Computed values

periodic bulk crystal of ZrF4 [C2/c], etch reaction ZrF4(s) + 3 H2O(g) → ZrF(OH)3(g) + 3 HF(g)
functional: rev-vdW-DF2//r2SCAN+rVV10
remark: only r2SCAN+rVV10 has a lab check's verdict
overall reaction energy per atom removed: 3.54 eV

alpha-Al2O3 [R-3c], interstitial Cu, charge +2, 1 unpaired electron, no free-carrier scattering, 1e20 defects/cm³
functional: r2SCAN + T-matrix and Boltzmann transport
remark: this method missed its lab check on dopants that give free carriers; the defect's scattering is probably a little low; leaves out scattering by the defect's spin or reorientation
phonon thermal conductivity normal to the c-axis at 300 K: 23.0 W/m-K
phonon thermal conductivity parallel to the c-axis at T = 300 K: 24.7 W/m-K